1. Ti2InN [P63/mmc], As substituting for In, 25% As: mBEEF density of states within about 0.4 eV of the Fermi level 0.522 states/eV per atom
2. LuIrAl [P-62m, No. 189], tin dopant on an aluminum site, 16.7% Sn: LDA+SOC density of states within about 0.4 eV of the Fermi level 0.605 states/eV per atom
3. Pt6Ga8Ge [R-3]: BEEF-vdW density of states within about 0.4 eV of the Fermi level 0.204 states/eV per atom
4. A15 triniobium germanide, rhenium dopant on a niobium site, 1 in 24: SCAN+rVV10 density of states within about 0.4 eV of the Fermi level 0.944 states/eV per atom
5. In3AsSb2 [Cm, No. 8], neutral arsenic on the antimony site (next to 5 In and 1 Sb), 24-atom cell: HSE06 hybrid DFT density of states within about 0.4 eV of the Fermi level 0.293 states/eV per atom
6. Mg2IrCuO6 [R3]: HSEsol density of states within about 0.4 eV of the Fermi level 0.406 states/eV per atom
7. Sc8Hf2Zr [P-1]: r2SCAN meta-GGA density of states within about 0.4 eV of the Fermi level 1.465 states/eV per atom
8. IrIn8O8 [I4/mmm, No. 139], germanium dopant on an indium site (site 2 of 2), 1 in 16: r2SCAN meta-GGA density of states within about 0.4 eV of the Fermi level 0.224 states/eV per atom, spin polarisation near the Fermi level -11.77 %, net spin moment of the cell 0.982 μB, largest spin moment on one atom 0.044 μB
9. Ca2Cu4Si3P [P4mm, No. 99], arsenic dopant on a phosphorus site, 1 in 4: r2SCAN meta-GGA density of states within about 0.4 eV of the Fermi level 0.248 states/eV per atom
10. V2NiCu [P4/mmm], neutral V-on-Ni antisite, 36-atom cell: HSE06 hybrid DFT density of states within about 0.4 eV of the Fermi level 0.715 states/eV per atom
11. In3Bi3Se8 [R-3m], Pb substituting for Bi, 1 in 6: DFT-LDA density of states within about 0.4 eV of the Fermi level 0.204 states/eV per atom
12. La2Au3 [I4/mmm, No. 139], indium dopant on a gold site (next to 6 Au and 8 La), 1 in 15: r2SCAN meta-GGA density of states within about 0.4 eV of the Fermi level 0.575 states/eV per atom
13. Ni6Zn2N [P4/mmm, No. 123], mercury dopant on a zinc site, 1 in 8: r²SCAN+SOC density of states within about 0.4 eV of the Fermi level 0.741 states/eV per atom
14. In2Al2N3P [Pm, No. 6]: DFT (PBEsol) density of states within about 0.4 eV of the Fermi level 0.063 states/eV per atom
15. HfNb2N3 [P-6m2]: HISS density of states within about 0.4 eV of the Fermi level 0.220 states/eV per atom
16. Ti4CuAl3 [P4/mmm, No. 123], tin dopant on an aluminum site (site 2 of 2), 1 in 12: BEEF-vdW density of states within about 0.4 eV of the Fermi level 0.892 states/eV per atom
17. Rh3CuGa4 [C2/m]: DFT (PBEsol) density of states within about 0.4 eV of the Fermi level 0.328 states/eV per atom
18. Nb5Te4 [I4/m, No. 87], bismuth dopant on a niobium site (12-fold site), 1 in 15: DFT (PBEsol) density of states within about 0.4 eV of the Fermi level 0.688 states/eV per atom
19. RbAgBr3 [I4/m, No. 87], neutral silver vacancy (site 2 of 2), 30-atom cell: r2SCAN meta-GGA density of states within about 0.4 eV of the Fermi level 0.352 states/eV per atom
20. NbCo4Au [F-43m]: HSE06 hybrid DFT (remark: doubtful: the run may have ended in a false, metastable or unconverged electronic or spin state) density of states within about 0.4 eV of the Fermi level 0.587 states/eV per atom, spin polarisation near the Fermi level -52.78 %, largest spin moment on one atom 2.022 μB
21. VPt2Pd6 [Fmmm, No. 69], cobalt dopant on a platinum site, 1 in 6: r2SCAN meta-GGA (remark: doubtful) density of states within about 0.4 eV of the Fermi level 0.937 states/eV per atom, spin polarisation near the Fermi level -15.82 %, net spin moment of the cell 2.586 μB, largest spin moment on one atom 2.347 μB
22. CaMgPd2Si2 [P-3m1, No. 164], gold dopant on a palladium site, 1 in 18: optB86b-vdW density of states within about 0.4 eV of the Fermi level 0.416 states/eV per atom
23. Ti3Pt [Pm-3n, No. 223], indium dopant on a titanium site, 1 in 24: DFT (PBEsol) density of states within about 0.4 eV of the Fermi level 1.144 states/eV per atom
24. Sr5Cu3 [Fmmm]: r²SCAN+D4 density of states within about 0.4 eV of the Fermi level 0.665 states/eV per atom
25. Y2TaNbSi2 [P-4m2], neutral Ta interstitial, 24-atom cell: DFT (PBEsol) density of states within about 0.4 eV of the Fermi level 0.647 states/eV per atom
26. Nb6Mo5Ru [Immm]: HSE06 hybrid DFT density of states within about 0.4 eV of the Fermi level 0.504 states/eV per atom
27. Sr2Pd3ZnSi4 [P-4m2]: M11-L density of states within about 0.4 eV of the Fermi level 0.417 states/eV per atom
28. Sr4Bi2Sb [I-42d, No. 122]: rev-vdW-DF2 density of states within about 0.4 eV of the Fermi level 0.722 states/eV per atom
29. SrPt5Sb [P-1], neutral Sb-on-Pt antisite (site 2 of 5), 42-atom cell: DFT-LDA density of states within about 0.4 eV of the Fermi level 0.611 states/eV per atom
30. Ta2W3MoN6 [Cm, No. 8], neutral nitrogen vacancy (next to 1 Ta and 5 W), 36-atom cell: HSE12s density of states within about 0.4 eV of the Fermi level 0.310 states/eV per atom
31. Pd5Cu5B2 [F-43m], neutral Cu vacancy (14-fold site), 24-atom cell: DFT (PBEsol) density of states within about 0.4 eV of the Fermi level 0.350 states/eV per atom
32. Hf2TaS5Te [P1, No. 1], selenium dopant on a sulfur site (site 2 of 5), 1 in 20: rVV10 density of states within about 0.4 eV of the Fermi level 0.365 states/eV per atom